{"compound": "Ru", "space_group": "No. 225", "system": "in biaxial tension in (110), equal strains in the plane, free along its normal", "method": "r²SCAN", "smallest elastic wave modulus when biaxially strained by 2% [GPa]": 107.3}